Computed values

Formula; Method; Remark; Result
CaMg2As2 (0001) (P-3m1)/Cs2PbCl6 (111) (Fm-3m) junction; r2SCAN+rVV10 with HSE06 band edges; -; "hole barrier from CaMg2As2 into Cs2PbCl6 1.54 eV; electron barrier from Cs2PbCl6 into CaMg2As2 0.956 eV"
Ge (111) (Fd-3m)/InSe (0001) (R3m) junction; r2SCAN+rVV10 with HSE06 band edges; -; "hole barrier from Ge into InSe 0.839 eV; electron barrier from InSe into Ge 0.386 eV"
Fd-3m La2Hf2O7(110) on Pnnm InS(100); r2SCAN+rVV10 with HSE06 band edges; -; "hole barrier from La2Hf2O7 into InS -1.30 eV; electron barrier from InS into La2Hf2O7 2.72 eV"
P-4m2 AlGaAs2(001) [zincblende (100)] on I41/a BaMoO4(001); r2SCAN+rVV10 with HSE06 band edges; -; "hole barrier from AlGaAs2 into BaMoO4 4.45 eV; electron barrier from BaMoO4 into AlGaAs2 0.677 eV"
SrZnO2 (001) (Pnma)/SrCO3 (001) (Pnma) junction; r2SCAN+rVV10 with HSE06 band edges; -; "hole barrier from SrZnO2 into SrCO3 1.14 eV; electron barrier from SrCO3 into SrZnO2 -1.41 eV"
TiO2 (100) (P42/mnm)/Ba2ZrO4 (001) (I4/mmm) junction; r2SCAN+rVV10 with HSE06 band edges; -; "hole barrier from TiO2 into Ba2ZrO4 -2.21 eV; electron barrier from Ba2ZrO4 into TiO2 -3.45 eV"
KTbS2 (10-14) (R-3m)/Ge (110) (Fd-3m) junction; r2SCAN+rVV10 with HSE06 band edges; 4f levels left out; "hole barrier from KTbS2 into Ge -2.10 eV; electron barrier from Ge into KTbS2 0.366 eV"
Cu2MgSiSe4 (010) (Pmn21)/ZnS (10-10) (P63mc) [4H polytype] junction; r2SCAN+rVV10 with HSE06 band edges; -; "hole barrier from Cu2MgSiSe4 into ZnS 0.974 eV; electron barrier from ZnS into Cu2MgSiSe4 -0.351 eV"
Pn-3m SiC2N4(111) on R-3c AlF3(0001); r2SCAN+rVV10 with HSE06 band edges; -; "hole barrier from SiC2N4 into AlF3 5.91 eV; electron barrier from AlF3 into SiC2N4 0.722 eV"
GeS (100) (Pnma)/FeAs2 (010) (Pnnm) junction; r2SCAN+rVV10 with HSE06 band edges; -; "hole barrier from GeS into FeAs2 0.508 eV; electron barrier from FeAs2 into GeS 0.873 eV"
Fm-3m BaSe(100) on R-3m NaLuS2(0001); r2SCAN+rVV10 with HSE06 band edges; -; "hole barrier from BaSe into NaLuS2 -0.0219 eV; electron barrier from NaLuS2 into BaSe -0.602 eV"
Al2Ge2O7 (110) (C2/c)/InP (110) (F-43m) junction; r2SCAN+rVV10 with HSE06 band edges; -; "hole barrier from Al2Ge2O7 into InP -2.93 eV; electron barrier from InP into Al2Ge2O7 1.35 eV"
CuAlS2 (101) (I-42d)/Si (110) (Fd-3m) junction; r2SCAN+rVV10 with HSE06 band edges; -; "hole barrier from CuAlS2 into Si -0.909 eV; electron barrier from Si into CuAlS2 1.11 eV"
Si (110) (Fd-3m)/YAlO3 (100) (Pnma) junction, fit 2; r2SCAN+rVV10 with HSE06 band edges; -; "hole barrier from Si into YAlO3 4.83 eV; electron barrier from YAlO3 into Si -1.41 eV"
P63mc CdBr2(0001) [4H polytype] on I-42d CuInSe2(101); r2SCAN+rVV10 with HSE06 band edges; -; "hole barrier from CdBr2 into CuInSe2 -2.27 eV; electron barrier from CuInSe2 into CdBr2 0.873 eV"
NiBr2 (0001) (R-3m)/ZnO2H2 (010) (P212121) junction; r2SCAN+rVV10 with HSE06 band edges; -; "hole barrier from NiBr2 into ZnO2H2 0.517 eV; electron barrier from ZnO2H2 into NiBr2 -1.12 eV"